[HSE06 on r²SCAN geometries] tantalum-doped GeO₂ in the rutile (P42/mnm) structure (Ta on 6.25% of Ge sites, 2.2×10²¹ Ta atoms per cm³), neutral dopants in a periodic supercell, undoped r2SCAN lattice parameters, without SOC (remark: not checked against measurements): computed first moment of the majority-spin Ta d-derived in-gap band, measured from the VBM = 3.48 eV, computed E_min(Ta d, majority spin, gap) − E_VBM = 3.46 eV, computed top of the spin-majority Ta d states within the gap relative to the valence band maximum = 3.50 eV, filling of the majority-spin tantalum d level in the gap = 100 %, share on Ta of the majority-spin Ta d level in the gap = 77 %